Simulation summary

| formula | case | method | remark | O K-edge absorption onset shift relative to the same atom without the defect [eV] | O K-edge NEXAFS centroid shift referenced to the same atom without the defect [eV] |
|---|---|---|---|---|---|
| a-In–Ga–Zn–O with cation ratio In:Ga:Zn = 5:1:6 | O atom (of a hydroxyl; neighbours Zn at 2.01 Å (which has 4 O), In at 2.17 Å (5 O), Zn at 2.32 Å (5 O); H at 0.990 Å; 0.99 Å from the defect) at interstitial H (charge +1; as a hydroxyl; nearest metals Zn at 2.4 Å, Zn at 2.4 Å, In at 2.5 Å, Zn at 2.8 Å and In at 2.9 Å) | r2SCAN with a full core hole | such values missed their lab check; a learned potential made the glass | 1.92 | 1.57 |
| amorphous oxide of In and Ga in the atomic ratio 3:1 | O atom (neighbours In at 2.12 Å (which has 5 O), In at 2.13 Å (5 O), In at 2.21 Å (5 O), In at 2.44 Å (6 O); 1.59 Å from the defect) at an O vacancy (charge +2; the missing O was bonded to 3 In; nearest metals In at 2.3 Å, In at 2.4 Å, In at 2.5 Å, In at 2.8 Å and Ga at 3.7 Å) | LAK with a full core hole on r2SCAN geometries | such values missed their lab check; a learned potential made the glass | 0.08 | -0.07 |
| InGaZnO4 in a low-density amorphous state at 5.53 g/cm³ | O atom (neighbours Zn at 1.96 Å (which has 4 O), In at 2.08 Å (4 O), In at 2.13 Å (5 O), In at 2.46 Å (5 O); 2.51 Å from the defect) at an O vacancy (charge +2; the missing O was bonded to 1 In, 1 Ga and 1 Zn; nearest metals Ga at 2.0 Å, Zn at 2.1 Å, In at 2.3 Å, Ga at 2.6 Å and Ga at 3.3 Å) | r2SCAN with a full core hole | such values missed their lab check; a learned potential made the glass; includes a lasting rearrangement of the glass | -0.46 | -0.28 |
| a-In–Ga–Zn–O with cation ratio In:Ga:Zn = 10:1:1 | O atom (of a hydroxyl; neighbours In at 2.23 Å (which has 6 O), In at 2.35 Å (6 O), In at 2.41 Å (6 O); H at 0.971 Å; 0.97 Å from the defect) at interstitial H (charge +1; as a hydroxyl; nearest metals In at 2.5 Å, In at 2.6 Å, In at 2.6 Å, In at 2.9 Å and In at 3.1 Å) | r2SCAN with a full core hole | such values missed their lab check; a learned potential made the glass | 1.87 | 1.00 |
| amorphous In-Ga-Zn oxide (In:Ga:Zn = 1:1:2) | O atom (of a hydroxyl; neighbours Zn at 1.96 Å (which has 4 O), In at 2.13 Å (5 O); H at 0.979 Å; 0.98 Å from the defect) at interstitial H (charge +1; as a hydroxyl; nearest metals Zn at 2.3 Å, In at 2.5 Å, Zn at 2.6 Å, In at 2.7 Å and Zn at 3.2 Å) | r2SCAN with half a core hole | such values missed their lab check; a learned potential made the glass | 2.22 | 1.71 |
| a-In–Ga–Zn–O with cation ratio In:Ga:Zn = 1:2:1 | O atom (of a hydroxyl; neighbours Zn at 1.92 Å (which has 4 O), Zn at 1.99 Å (5 O); H at 0.964 Å; 0.96 Å from the defect) at interstitial H (charge +1; as a hydroxyl; nearest metals Zn at 2.4 Å, Zn at 2.5 Å, Zn at 2.7 Å, Ga at 3.1 Å and Ga at 3.1 Å) | r2SCAN with a full core hole | such values missed their lab check; a learned potential made the glass | 1.03 | 0.63 |
| a-In–Ga–Zn–O with cation ratio In:Ga:Zn = 5:1:3 | O atom (neighbours Zn at 1.88 Å (which has 4 O), Zn at 1.91 Å (4 O), In at 2.07 Å (5 O); 3.73 Å from the defect) at an O vacancy (charge 0; the missing O was bonded to 3 In; nearest metals In at 2.0 Å, Zn at 2.2 Å, In at 2.4 Å, In at 2.5 Å and In at 2.9 Å) | LAK with a full core hole on r2SCAN geometries | such values missed their lab check; a learned potential made the glass; the structure isn't a minimum in HSE06; it may ionize in a larger cell | -0.33 | 0.07 |
| a-In–Ga–Zn–O with cation ratio In:Ga:Zn = 2:1:1 | O atom (neighbours Ga at 1.83 Å (which has 4 O), Zn at 1.92 Å (4 O), In at 2.17 Å (5 O), In at 2.63 Å (6 O); 2.9 Å from the defect) at an O vacancy (charge +2; the missing O was bonded to 2 In and 1 Ga; nearest metals In at 2.3 Å, Ga at 2.4 Å, In at 2.4 Å, In at 2.7 Å and Ga at 3.5 Å) | r2SCAN with half a core hole | such values missed their lab check; a learned potential made the glass; includes a lasting rearrangement of the glass | 0.10 | -0.33 |